DFT results

monoclinic Rb2S2SeSi in C2/m, monoclinic; r²SCAN+rVV10; sulfur 3p band centre (filled states only, valence band top at zero) -2.15 eV
trigonal Br4Cl3SeY3 in P3m1, trigonal; r²SCAN+rVV10; chlorine 3p band centre (filled states only, valence band top at zero) -2.24 eV
monoclinic CaCeK2Te4 in P2/m, monoclinic; r²SCAN+rVV10; tellurium 5s band centre (filled states only, valence band top at zero) -9.67 eV; 5p orbital population per Te atom (occupied states) 4.9; tellurium 5p band centre (filled states only, valence band top at zero) -1.21 eV
CsRb2CeCl6 in P21/c; r²SCAN+U; cerium 4f band centre (filled states only, valence band top at zero) -0.23 eV; 3p orbital population per Cl atom (occupied states) 5.6; chlorine 3p band centre (filled states only, valence band top at zero) -2.90 eV
monoclinic Br6InIr in C2, monoclinic; r²SCAN+rVV10; bromine 4p band centre (filled states only, valence band top at zero) -2.74 eV
orthorhombic CmPoCl in Pnma, orthorhombic; r²SCAN+rVV10; chlorine 3p band centre (filled states only, valence band top at zero) -4.88 eV
Rb2MgNp2S6 in C2/m; r²SCAN+rVV10; sulfur 3p band centre (filled states only, valence band top at zero) -1.93 eV
hexagonal PbTe in P63/mmc, hexagonal; r²SCAN+rVV10; tellurium 5p band centre (filled states only, valence band top at zero) -2.09 eV